| compound | symmetry | system | theory | result |
|---|---|---|---|---|
| KTiF5 | Immm | in the unit cell of KZrF5 | HSE06+BSE | binding energy of the lowest zero-momentum exciton 4.113 eV; excitation energy of the lowest-lying bright excitonic state 3.389 eV |
| GaAlO3 | Cm | - | HSE06+BSE | binding energy of the lowest zero-momentum exciton 0.798 eV; n(589 nm) with excitonic effects 1.711 |
| wolframite-type GaTaO4 | - | -2.4% (001) biaxial strain | G0W0+BSE | binding energy of the lowest zero-momentum exciton 0.506 eV; n(589 nm) with excitonic effects 2.196 |
| Na2ScBO4 | I-4 | - | HSE06+BSE | binding energy of the lowest zero-momentum exciton 0.993 eV; excitation energy of the lowest-lying bright excitonic state 5.044 eV; n(589 nm) with excitonic effects 1.826 |